DFT results

Chevrel-phase NaMo6Se8 by GFN1-xTB (tight binding) => average DOS within approximately ±0.4 eV of the Fermi level 0.898 states/eV per atom